Computed values

| compound | space group | theory | heat of formation [eV per atom] |
|---|---|---|---|
| HfZr2PdNi3Sb4 | Pm | r2SCAN meta-GGA | -0.6 |